formula  case  theory  remark  result
InGaZnO4 in the amorphous state  O atom (of those within 4 Å) whose 1s level changes most at an O vacancy (charge +2)  LAK with a full core hole on r2SCAN geometries  such values missed their lab check; a learned potential made the glass; some sites include a lasting rearrangement of the glass  mean O K-edge centroid energy for O bonded to 1 In, 1 Ga and 2 Zn (9 sites, 528–548 eV window, 1 eV broadening, calibrated against the experimental ZnO peak) 538.34 eV; normalized first moment of the O K-edge XAS (528 to 548 eV, 1 eV broadening, aligned to the measured ZnO peak), averaged across the 3 sites with bonds to 1 In and 2 Zn 538.43 eV; O K-edge onset shift relative to the same atom without the defect, averaged over 64 sites -0.07 eV; shift in the O K-edge onset energy relative to the same atom in the defect-free structure, lowest value among 64 sites -0.96 eV; maximum signed shift among 64 sites of the O K-edge NEXAFS onset from that of the same atom in the defect-free cell 1.01 eV; standard deviation (1σ) of the O K-edge absorption onset shift over 64 sites 0.34 eV
amorphous mixed oxide of indium, gallium and zinc in the atomic proportions 5:1:6  O atom (of those within 4 Å) whose 1s level changes most at an O vacancy (charge +2)  r2SCAN with a full core hole  such values missed their lab check; a learned potential made the glass; some sites aren't minima in HSE06; some sites include a lasting rearrangement of the glass  maximum over 16 sites of the intensity-weighted mean energy of the O K-edge absorption in the 528–548 eV range, with 1 eV broadening and calibration to the measured ZnO peak 538.88 eV; 1σ spread of the O K-edge absorption centroid over 16 sites 0.27 eV; O K-edge onset shift relative to the same atom without the defect, averaged over 16 sites -0.41 eV; shift in the O K-edge onset energy relative to the same atom in the defect-free structure, lowest value among 16 sites -1.15 eV; maximum signed shift among 16 sites of the O K-edge NEXAFS onset from that of the same atom in the defect-free cell 0.06 eV; standard deviation (1σ) of the O K-edge absorption onset shift over 16 sites 0.34 eV